Simulation summary

Crystal	Space group	System	Functional	Result
Pd4CoNi4	I4/mmm, no. 139	-	GGA-PBEsol	density of states N(E) averaged over approximately EF ± 0.2 eV 1.278 states/eV per atom; spin polarisation in the vicinity of the Fermi level -75.07 %; maximum local spin moment 2.014 μ_B
ScZr2Au3Al3	Amm2, no. 38	lattice parameters set to ScZr2Cu3Al3 values	HSE06	density of states N(E) averaged over approximately EF ± 0.2 eV 0.277 states/eV per atom
W3Co2Al3	P-62m, no. 189	lattice parameters set to Ti3Co2Al3 values	r²SCAN	density of states N(E) averaged over approximately EF ± 0.2 eV 0.748 states/eV per atom; VRH shear modulus G 58.26 GPa; polycrystalline Young's modulus (Hill) 159.0 GPa; C11 272.4 GPa; C12 141.2 GPa; C13 177.0 GPa
Ti2Ru7	Fmmm	on the lattice of Ti2Co7	r²SCAN	density of states N(E) averaged over approximately EF ± 0.2 eV 0.962 states/eV per atom